1. a-InGaZnO (In:Ga:Zn = 3:1:2), O atom (bonded to 2 In and 1 Zn; 3.20 Å from the defect) at an O vacancy with one H 2.0 Å away (charge -1; as H on metal; the missing O was bonded to 3 In; the metals nearest to the vacant site are In at 1.7 Å, In at 1.7 Å, In at 2.2 Å, Ga at 3.6 Å and Ga at 3.6 Å): LAK on r²SCAN geometries (remark: such values missed their lab check; a learned potential made the glass; metals trap two of the electrons, and in HSE06 such forms are almost never as stable as charge +1) quadrupole coupling C_Q of ¹⁷O 3.04 MHz
2. a-InGaZnO (In:Ga:Zn = 2:3:1), O atom (bonded to 1 In and 2 Ga at 1.88 to 2.23 Å), non-defective cell, melt-quench realization 8: r²SCAN with semicore states (remark: such values missed their lab check; a learned potential made the glass) quadrupole coupling C_Q of ¹⁷O 4.86 MHz
3. non-crystalline In-Zn oxide of metal composition In:Zn = 5:1, O atom (bonded to 2 In and 2 Zn at 1.91 to 2.22 Å), non-defective cell, melt-quench realization 6: r²SCAN with semicore states (remark: such values missed their lab check; a learned potential made the glass) quadrupole coupling C_Q of ¹⁷O -2.27 MHz
4. amorphous In-Ga oxide (In:Ga = 2:1), O atom (bonded to 3 In and 1 Ga at 1.90 to 2.32 Å), defect-free, quenched sample 7: r²SCAN with semicore states (remark: such values missed their lab check; a learned potential made the glass) quadrupole coupling C_Q of ¹⁷O -2.77 MHz
5. amorphous In-Ga-Zn oxide (In:Ga:Zn = 2:1:2), O atom (bonded to 1 In, 1 Ga and 2 Zn; 3.87 Å from the defect) at an O vacancy holding one H (charge -1; as H on metal; the missing O was bonded to 1 In, 1 Ga and 1 Zn; nearest metals Ga at 1.8 Å, Zn at 1.9 Å, Zn at 2.5 Å, In at 2.7 Å and Ga at 3.6 Å): LAK on r²SCAN geometries (remark: such values missed their lab check; a learned potential made the glass; it may ionize in a larger cell; metals trap two of the electrons, and in HSE06 such forms are almost never as stable as charge +1) quadrupole coupling C_Q of ¹⁷O 1.50 MHz
6. non-crystalline In-Ga oxide of metal composition In:Ga = 1:2, O atom (bonded to 1 In and 2 Ga; 2.91 Å from the defect) at an O vacancy (charge +2; the missing O was bonded to 3 Ga; nearest metals Ga at 1.9 Å, Ga at 2.2 Å, Ga at 2.6 Å, In at 2.8 Å and Ga at 3.1 Å): HSE06 on r²SCAN geometries (remark: such values missed their lab check; a learned potential made the glass; includes a lasting rearrangement of the glass; the sign means little, as η is near 1) quadrupole coupling C_Q of ¹⁷O -4.13 MHz
7. amorphous In-Ga oxide (In:Ga = 1:5), O atom (bonded to 1 In and 3 Ga; 2.92 Å from the defect) at an O vacancy holding one H (charge +1; as H on metal; the missing O was bonded to 3 Ga; nearest metals Ga at 2.0 Å, Ga at 2.1 Å, Ga at 2.2 Å, In at 3.5 Å and In at 3.7 Å): HSE06 on r²SCAN geometries (remark: such values missed their lab check; a learned potential made the glass; the sign means little, as η is near 1) quadrupole coupling C_Q of ¹⁷O 2.65 MHz
8. non-crystalline In-Zn oxide of metal composition In:Zn = 2:1, O atom (bonded to 4 In; 3.00 Å from the defect) at an O vacancy holding one H (charge +1; as H on metal; the missing O was bonded to 3 In and 1 Zn; nearest metals In at 1.9 Å, In at 2.3 Å, In at 2.3 Å, Zn at 2.7 Å and In at 3.3 Å): r²SCAN (remark: such values missed their lab check; a learned potential made the glass) quadrupole coupling C_Q of ¹⁷O 2.46 MHz, field-gradient asymmetry η 0.64
9. a-InGaZnO (In:Ga:Zn = 1:3:2), O atom (neighbours Ga at 1.83 Å (which has 4 O), Ga at 1.89 Å (4 O), Zn at 2.18 Å (5 O), In at 2.50 Å (6 O); 3.86 Å from the defect) at an O vacancy (charge +2; the missing O was bonded to 3 Ga; nearest metals Ga at 1.9 Å, Ga at 2.1 Å, Ga at 2.4 Å, Ga at 3.3 Å and Ga at 3.3 Å): r²SCAN (remark: such values missed their lab check; a learned potential made the glass; includes a lasting rearrangement of the glass) quadrupole coupling C_Q of ¹⁷O 2.98 MHz, field-gradient asymmetry η 0.39
10. non-crystalline Ga-Zn oxide of metal composition Ga:Zn = 2:1, O atom (bonded to 3 Ga at 1.86 to 1.94 Å), non-defective cell, melt-quench realization 3: r²SCAN with semicore states (remark: such values missed their lab check; a learned potential made the glass) quadrupole coupling C_Q of ¹⁷O 6.42 MHz
11. a-InGaZnO (In:Ga:Zn = 2:1:1), O atom (bonded to 3 In and 1 Ga at 1.92 to 2.39 Å), non-defective cell, melt-quench realization 8: r²SCAN with semicore states (remark: such values missed their lab check; a learned potential made the glass) quadrupole coupling C_Q of ¹⁷O 2.64 MHz
12. a-InGaZnO (In:Ga:Zn = 4:2:3), O atom (neighbours Ga at 1.94 Å (which has 3 O), Zn at 2.03 Å (4 O), In at 2.19 Å (5 O), In at 2.25 Å (6 O); 3.37 Å from the defect) at an O vacancy holding one H (charge -1; as H on metal; the missing O was bonded to 1 In, 1 Ga and 2 Zn; nearest metals Zn at 1.6 Å, Ga at 1.7 Å, Zn at 2.0 Å, In at 2.6 Å and Zn at 3.2 Å): HSE06 on r²SCAN geometries (remark: such values missed their lab check; a learned potential made the glass; it may ionize in a larger cell; metals trap two of the electrons, and in HSE06 such forms are almost never as stable as charge +1; the sign means little, as η is near 1) quadrupole coupling C_Q of ¹⁷O 2.01 MHz, field-gradient asymmetry η 0.87
13. non-crystalline In-Ga oxide of metal composition In:Ga = 1:1, O atom (bonded to 3 Ga; 3.81 Å from the defect) at an O vacancy holding two H (charge 0; as two H on metals; the missing O was bonded to 2 In and 2 Ga; nearest metals Ga at 2.2 Å, Ga at 2.2 Å, In at 2.3 Å, In at 2.8 Å and In at 3.4 Å): r²SCAN (remark: such values missed their lab check; a learned potential made the glass) quadrupole coupling C_Q of ¹⁷O 4.82 MHz, field-gradient asymmetry η 0.36
14. non-crystalline In-Zn oxide of metal composition In:Zn = 1:2, O atom (bonded to 1 In and 3 Zn; 3.26 Å from the defect) at interstitial H (charge -1; as H on metal; nearest metals Zn at 1.6 Å, In at 1.8 Å, Zn at 2.4 Å, Zn at 2.9 Å and Zn at 3.1 Å): HSE06 on r²SCAN geometries (remark: such values missed their lab check; a learned potential made the glass; usually not the lowest form at this charge) quadrupole coupling C_Q of ¹⁷O -3.01 MHz
15. a-InGaZnO (In:Ga:Zn = 3:2:1), O atom (bonded to 3 In and 1 Ga; 2.66 Å from the defect) at an O vacancy with one H 2.3 Å away (charge -1; as H on metal; the missing O was bonded to 2 In and 2 Ga; the metals nearest to the vacant site are In at 1.8 Å, Ga at 2.2 Å, In at 2.4 Å, Ga at 2.4 Å and In at 2.8 Å): r²SCAN (remark: such values missed their lab check; a learned potential made the glass; metals trap two of the electrons, and in HSE06 such forms are almost never as stable as charge +1) quadrupole coupling C_Q of ¹⁷O -1.49 MHz, field-gradient asymmetry η 0.80
16. non-crystalline In-Zn oxide of metal composition In:Zn = 1:1, O atom (bonded to 2 In and 2 Zn; 3.21 Å from the defect) at an O vacancy with one H 4.6 Å away (charge -1; as H on metal; the missing O was bonded to 3 In and 1 Zn; the metals nearest to the vacant site are In at 1.7 Å, In at 2.3 Å, In at 2.5 Å, In at 2.5 Å and Zn at 3.5 Å): r²SCAN (remark: such values missed their lab check; a learned potential made the glass; it may ionize in a larger cell; metals trap two of the electrons, and in HSE06 such forms are almost never as stable as charge +1; the sign means little, as η is near 1) quadrupole coupling C_Q of ¹⁷O 1.28 MHz, field-gradient asymmetry η 0.97